## β-Ge3N4 [No. 176]
r²SCAN results
a-axis length: 8.044 Å
lattice constant c: 3.080 Å
observed: a = 8.032, c = 3.078 Å (β)

## L12 VRh3, bismuth at the rhodium position, substitution level 1/24
r²SCAN results
a-axis length: 3.804 Å
average of the 12 shortest interatomic distances from the doping site: 2.794 Å
change in average atomic volume: 2.378 %

## Ag2HgSiS2Se2 [C2], As substituting for Se, 1 in 8
r²SCAN results
a-axis length: 12.99 Å
cell length b: 5.688 Å
lattice constant c: 5.726 Å
mean dopant–nearest-neighbour distance: 2.355 Å
change in average atomic volume: -0.308 %

## monoclinic ordered Cd0.5Zn0.5Te [No. 8], mercury at the cadmium position (site 3 of 4), doped with 12.5% mercury
HSE results
a-axis length: 16.70 Å
cell length b: 4.472 Å
lattice constant c: 15.54 Å
average of the 4 shortest interatomic distances from the doping site: 2.827 Å
change in average atomic volume: -0.013 %

## hexagonal niobium sulfide NbS [No. 187], iron at the niobium position, doped with 25% iron
GGA-PBEsol results
a-axis length: 3.225 Å
lattice constant c: 3.258 Å
average of the 6 shortest interatomic distances from the doping site: 2.414 Å
change in average atomic volume: -2.983 %

## trigonal Mn1 Sb1 Te1 [No. 156]
rVV10 results
a-axis length: 3.866 Å
lattice constant c: 5.906 Å
calculated density: 6.610 g/cm3
avg. NN distance rNN: 2.693 Å
mean interlayer distance: 5.906 Å

## tetragonal Ca-Ag-Zn-Al compound Ca2Ag4ZnAl3 [No. 115]
r²SCAN results
a-axis length: 4.339 Å
lattice constant c: 10.95 Å

## platinum sulfide PtS2, free-standing 2D crystal
r²SCAN results
a-axis length: 3.538 Å
thickness excluding van der Waals radii: 2.479 Å

## Ge9Si7 [R3m]
r²SCAN results
a-axis length: 3.935 Å
lattice constant c: 77.08 Å

## tetragonal calcium lanthanum silver fluoride Ca2LaAgF8 [No. 139], strontium at the calcium position, substitution level 1/4
r²SCAN results
a-axis length: 5.630 Å
lattice constant c: 11.34 Å
average of the 8 shortest interatomic distances from the doping site: 2.484 Å
change in average atomic volume: 2.494 %

## Cs2GeSeTe [P21/m]
GGA-PBEsol results
a-axis length: 9.485 Å
cell length b: 4.390 Å
lattice constant c: 10.22 Å
calculated density: 4.325 g/cm3
avg. NN distance rNN: 2.933 Å
interaxial angle β in the conventional cell: 100.3 deg

## triclinic As3 Ga2 In4 Sb3 [No. 1]
r²SCAN results
a-axis length: 4.383 Å
cell length b: 8.782 Å
lattice constant c: 9.743 Å

## Fe13Ge3 [Pm-3m], Li substituting for Ge, 1 in 6
GGA-PBEsol results
a-axis length: 5.627 Å
average of the 8 shortest interatomic distances from the doping site: 2.421 Å
change in average atomic volume: 0.017 %

## trigonal ordered Si0.5Ge0.5 [No. 156], sulfur at the germanium position (site 1 of 3), substitution level 1/12
r²SCAN results
a-axis length: 3.923 Å
lattice constant c: 9.619 Å
average of the 4 shortest interatomic distances from the doping site: 2.519 Å
change in average atomic volume: 0.166 %

## orthorhombic barium scandium gold selenide BaScAuSe3 [No. 63]
r²SCAN results
a-axis length: 4.135 Å
cell length b: 14.08 Å
lattice constant c: 10.50 Å

## tetragonal Y-Cu-Ag compound Y3Cu2Ag [No. 123]
r²SCAN results
a-axis length: 3.515 Å
lattice constant c: 10.58 Å
calculated density: 6.375 g/cm3
avg. NN distance rNN: 3.025 Å
average distance between Ag and its 8 nearest neighbours: 3.121 Å

## zinc-blende ZnSe [F-43m]
r²SCAN results
a-axis length: 5.666 Å
observed: a = 5.67 Å (cubic)

## trigonal Au-Cu-In-Sn compound AuCu2InSn4 [No. 164]
r²SCAN results
a-axis length: 4.348 Å
lattice constant c: 10.77 Å
calculated density: 8.605 g/cm3
avg. NN distance rNN: 2.708 Å
shortest interatomic contact: 2.657 Å

## Nb3SiC [Cmcm], B substituting for C, 1 in 6
r²SCAN results
a-axis length: 3.345 Å
cell length b: 10.40 Å
lattice constant c: 8.323 Å
average of the 6 shortest interatomic distances from the doping site: 2.243 Å
change in average atomic volume: 0.596 %

## Bi2Pt2O7 pyrochlore, chromium at the platinum position, substitution level 1/8
r²SCAN results
a-axis length: 10.39 Å
average of the 6 shortest interatomic distances from the doping site: 1.987 Å
change in average atomic volume: -1.008 %

## akimotoite (MgSiO3) [No. 148], iron at the silicon position, doped with 25% iron
r²SCAN results
remark: doubtful: the run may have ended in a false, metastable or unconverged electronic or spin state
a-axis length: 4.800 Å
lattice constant c: 13.60 Å
average of the 6 shortest interatomic distances from the doping site: 1.916 Å
change in average atomic volume: 3.190 %

## rhombohedral Ca-Pd-Cu-Zn compound CaPdCuZn [No. 160]
r²SCAN results
a-axis length: 4.293 Å
lattice constant c: 14.64 Å
calculated density: 5.871 g/cm3
avg. NN distance rNN: 2.600 Å
shortest interatomic contact: 2.509 Å

## tetragonal iron cobalt tin silicide Fe4Co2SnSi [No. 115]
r²SCAN results
a-axis length: 4.063 Å
lattice constant c: 5.858 Å

## tetragonal C1 N4 Nb8 [No. 123], silicon at the carbon position, substitution level 1/4
r²SCAN results
a-axis length: 4.394 Å
lattice constant c: 8.809 Å
average of the 6 shortest interatomic distances from the doping site: 2.344 Å
change in average atomic volume: 1.706 %